Task: estimate the r2SCAN+rVV10 result for Hf$_{2}$NaK$_{3}$Se$_{6}$ (C2/m).
Answer: energy spacing of the two uppermost valence bands 0.00 eV

Task: estimate the r2SCAN+rVV10 result for InYCs$_{2}$I$_{6}$ (Fm$\bar{3}$m).
Answer: energy spacing of the two uppermost valence bands 1.27 eV